DFT results

Co2FeSi in Fm-3m
functional: DFT (r2SCAN)
crystal cohesive energy: 5.10 eV atom⁻¹

β-UO3 in P21
functional: DFT (r2SCAN)
crystal cohesive energy: 6.68 eV atom⁻¹

α-Zr in P63/mmc
functional: DFT (r2SCAN)
crystal cohesive energy: 5.68 eV atom⁻¹
observed: cohesive energy 6.31 eV per atom (sublimation energy)

CeRu2Si2 in I4/mmm
functional: DFT (r2SCAN)
crystal cohesive energy: 6.13 eV atom⁻¹

TaPt3 in P21/m
functional: r2SCAN+rVV10
crystal cohesive energy: 7.45 eV atom⁻¹

monoclinic SrAl2O4
functional: r2SCAN+rVV10
crystal cohesive energy: 6.33 eV atom⁻¹

TiAu2 in I4/mmm, geometry optimized with r2SCAN
functional: RPA
crystal cohesive energy: 4.16 eV atom⁻¹

CsLu7Se11 in Cmce
functional: DFT (r2SCAN)
crystal cohesive energy: 5.17 eV atom⁻¹

CeB6 in Pm-3m
functional: r2SCAN+rVV10
crystal cohesive energy: 6.60 eV atom⁻¹

Sb5O7I in P21/c
functional: DFT (r2SCAN)
crystal cohesive energy: 3.88 eV atom⁻¹

α-BeSO4, geometry optimized with r2SCAN
functional: diffusion Monte Carlo
crystal cohesive energy: 4.89 eV atom⁻¹

beta-Ga2Se3
functional: r2SCAN+rVV10
crystal cohesive energy: 3.53 eV atom⁻¹
observed: Ga2Se3 (phase not stated): cohesive energy 3.37 eV per atom (heats of formation)